Computed values

crystal; case; method; remark; stable net charge throughout the forbidden gap of the 4H polytype of SiC [e]
near-interface C dangling bond (three C–Si back bonds) in model 3 of polar-face 4H-SiC/SiO2 after F addition; 0.9 Å deep in 4H-SiC, interface 2, C-face (000-1) 4H-SiC/SiO2; HISS; "one site in one model; shallow levels aren't counted; a lower structure may be missing"; 0.00